First-principles data

crystal, space group, case, method, remark, result
FeO4SnZn, "Imma, No. 74", -, r²SCAN+U and HSE06, -, static k value 10.2
delafossite AgO2Rh, -, "inner-shell 3d electrons of Ag atoms, reference: silver, in space group 225", r2SCAN meta-GGA, -, binding energy with respect to the top of the valence band 367.89 eV; BE shift -0.41 eV; initial-state contribution to the binding energy shift -0.81 eV; final-state relaxation component of ΔBE 0.40 eV
Cd4SeTe3, "P-43m, No. 215", -, r²SCAN + spin-orbit coupling, "The undoped crystal's own electrons and holes change the coefficient by 10 μV/K or more up to 10¹⁸ per cm³ at 900 K, and the second set's often at heavier doping and lower temperature too. Those values hang on the gap, and on giving electrons and holes the same relaxation time. r2SCAN usually makes a gap too narrow. HSE06 gives these bands a gap of 1.17 eV", "S (undoped, τ ∝ 1/DOS, 600 K) -689 μV K⁻¹; S (undoped, τ ∝ 1/DOS, 900 K) -455 μV K⁻¹"
CaCl2-type CaBr2, Pnnm, holes, HSE06 + spin-orbit coupling, -, (S²σ/τ)_max at T = 300 K 5.6 ×10¹⁰ W/(m K² s); (S²σ/τ)_max at T = 600 K 18 ×10¹⁰ W/(m K² s); (S²σ/τ)_max at T = 900 K 27 ×10¹⁰ W/(m K² s)
Nb3Te4, "P63/m, No. 176", T = 600 K, r²SCAN+rVV10, -, "median phonon group velocity (heat-carrying modes, κ_max direction) 1.7 km/s; median heat-carrier lifetime in the most thermally conductive direction 6.0 ps"
Be2CaP2, "P-3m1, No. 164", -, r2SCAN meta-GGA, -, root-mean-square displacement of Ca along one axis at 0 K 0.048 Å; root-mean-square displacement of Be along one axis at 0 K 0.070 Å; root-mean-square displacement of P along one axis at 0 K 0.047 Å
Bi2S5Te, "Cmcm, No. 63", -, r²SCAN and r²SCAN+rVV10, has imaginary modes, high-frequency dielectric constant ε∞ 14.8; real part of the refractive index 3.84; n_max − n_min 2.551; sub-bandgap reflectance 0.345; αe 47.7 Å³ per formula unit; highest polar LO phonon frequency 378 cm-1
AgAlSeTe, "I212121, No. 24", -, r²SCAN + spin-orbit coupling, -, Seebeck coefficient S of the undoped material at 900 K -660 μV K⁻¹
Ca2Cl2CuO2, "I4/mmm, No. 139", T = 300 K, r2SCAN meta-GGA, -, phonon thermal conductivity along the a axis 3.5 W/(m·K); b-axis lattice thermal conductivity 3.5 W/(m·K); κph ∥ c 1.0 W/(m·K)
Mg2SnGeP4, I-4, -, r2SCAN meta-GGA, -, Mg c-axis RMS displacement at 298 K 0.114 Å; √⟨u_⊥c²⟩ of Mg at 298 K 0.106 Å; Sn c-axis RMS displacement at 298 K 0.090 Å; √⟨u_⊥c²⟩ of Sn at 298 K 0.093 Å; Ge c-axis RMS displacement at 298 K 0.086 Å; √⟨u_⊥c²⟩ of Ge at 298 K 0.089 Å
Ca2IrO4, "Cmmm, No. 65", -, r2SCAN meta-GGA, has imaginary modes; without LO-TO splitting, maximum zone-center phonon frequency (no LO-TO splitting) 575 cm-1
BO3Pr, "Pnma, No. 62", -, r2SCAN meta-GGA, -, mean onsite force constant of the praseodymium atoms 193 N/m; mean onsite force constant of the boron atoms 646 N/m; mean onsite force constant of the oxygen atoms 311 N/m